| crystal | system | theory | remark | a_iso for ⁶⁹Ga [MHz] | ⁶⁹Ga principal HFCC (smallest in magnitude) [MHz] | principal value of A(⁶⁹Ga) with the second-largest magnitude [MHz] | gallium-69 principal hyperfine parameter A of largest magnitude [MHz] |
|---|---|---|---|---|---|---|---|
| amorphous Ga2O3 | Ga atom (neighbours O at 1.90, 1.92, 1.95, 1.99 and 2.01 Å; nearest metal Ga at 2.83 Å; 4.2 Å from the defect) at interstitial H (charge 0; as H on metal; nearest metals Ga at 1.8 Å, Ga at 2.2 Å, Ga at 2.6 Å, Ga at 2.8 Å and Ga at 3.4 Å) | LAK on r2SCAN geometries | a learned potential made the glass; the isotropic part lacks core polarization; this form is never the stable one in HSE06 | 10.9 | 9.6 | 9.6 | 13.4 |
| a-InGaO (In:Ga = 1:2) | Ga atom (neighbours O at 1.80, 1.90, 1.96 and 2.24 Å; nearest metal Ga at 2.68 Å; 1.64 Å from the defect) with the most spin in its sphere at an O vacancy (charge +1; the missing O was bonded to 3 Ga; nearest metals Ga at 1.6 Å, Ga at 1.9 Å, Ga at 2.2 Å, In at 3.2 Å and Ga at 3.7 Å) | LAK on r2SCAN geometries | not checked against measurements; a learned potential made the glass; the isotropic part lacks core polarization; this form is never the stable one in HSE06 | 1508 | 1445 | 1447 | 1631 |
| amorphous InGaZnO4 with a low mass density of 4.75 g cm⁻³ | Ga atom (neighbours O at 1.80, 1.83, 1.89 and 1.91 Å; nearest metal Zn at 3.04 Å; 2.96 Å from the defect) at interstitial H (charge 0; as H on metal; nearest metals In at 1.8 Å, Ga at 3.0 Å, Ga at 3.6 Å, Zn at 3.6 Å and Zn at 4.3 Å) | HSE06 on r2SCAN geometries | a learned potential made the glass; the structure isn't a minimum in HSE06; this method's Ga and In couplings were 30 to 70% too small in two measured radicals; the isotropic part lacks core polarization; this form is never the stable one in HSE06 | -34.5 | -32.8 | -35.1 | -35.7 |
| amorphous In-Ga-Zn-O (In:Ga:Zn = 1:2:1) | Ga atom (neighbours O at 1.79, 1.80 and 1.86 Å; nearest metal Ga at 3.03 Å; 2.61 Å from the defect) at an O vacancy holding one H (charge 0; as H on metal; the missing O was bonded to 1 In and 2 Ga; nearest metals Ga at 1.9 Å, In at 2.1 Å, Ga at 2.6 Å, Zn at 2.7 Å and In at 3.3 Å) | HSE06 on r2SCAN geometries | not checked against measurements; a learned potential made the glass; this method's Ga and In couplings were 30 to 70% too small in two measured radicals; the isotropic part lacks core polarization; this form is never the stable one in HSE06 | 571 | 528 | 529 | 655 |
| amorphous In-Ga-Zn-O (In:Ga:Zn = 1:3:2) | Ga atom (neighbours O at 1.84, 1.85 and 1.87 Å; nearest metal Ga at 2.59 Å; 1.94 Å from the defect) with the most spin in its sphere at an O vacancy holding one H (charge 0; as H on metal; the missing O was bonded to 2 Ga and 1 Zn; nearest metals Ga at 1.6 Å, Ga at 1.9 Å, Zn at 2.2 Å, Ga at 3.2 Å and Ga at 3.3 Å) | HSE06 on r2SCAN geometries | not checked against measurements; a learned potential made the glass; this method's Ga and In couplings were 30 to 70% too small in two measured radicals; the isotropic part lacks core polarization; this form is never the stable one in HSE06 | 2214 | 2136 | 2138 | 2367 |
| a-GaZnO (Ga:Zn = 5:1) | Ga atom (neighbours O at 1.77, 1.89 and 1.90 Å; nearest metal Ga at 2.51 Å; 2.41 Å from the defect) at an O vacancy holding one H (charge 0; as H on metal; the missing O was bonded to 3 Ga; nearest metals Ga at 1.7 Å, Ga at 1.8 Å, Ga at 2.4 Å, Ga at 3.4 Å and Ga at 3.7 Å) | HSE06 on r2SCAN geometries | not checked against measurements; a learned potential made the glass; this method's Ga and In couplings were 30 to 70% too small in two measured radicals; the isotropic part lacks core polarization; this form is never the stable one in HSE06 | 597 | 527 | 535 | 727 |
| a-GaZnO (Ga:Zn = 2:1) | Ga atom (neighbours O at 1.83, 1.83, 1.84 and 1.88 Å; nearest metal Zn at 2.84 Å; 1.45 Å from the defect) at an O vacancy (charge +1; the missing O was bonded to 3 Ga; nearest metals Ga at 1.5 Å, Ga at 2.2 Å, Ga at 2.6 Å, Zn at 3.3 Å and Ga at 3.3 Å) | LAK on r2SCAN geometries | not checked against measurements; a learned potential made the glass; the isotropic part lacks core polarization; this form is never the stable one in HSE06 | 45.3 | 40.8 | 41.5 | 53.8 |
| a-GaZnO (Ga:Zn = 1:1) | Ga atom (neighbours O at 1.92, 1.96, 2.02, 2.08, 2.10 and 2.21 Å; nearest metal Zn at 2.96 Å; 4.66 Å from the defect) at an O vacancy (charge +1; the missing O was bonded to 1 Ga and 2 Zn; nearest metals Zn at 1.7 Å, Ga at 1.9 Å, Zn at 2.1 Å, Ga at 3.1 Å and Ga at 3.4 Å) | DFT-r2SCAN | not checked against measurements; a learned potential made the glass; this method's Ga and In couplings were 30 to 70% too small in two measured radicals; the isotropic part lacks core polarization; this form is never the stable one in HSE06 | 24.4 | 23.5 | 23.6 | 26.2 |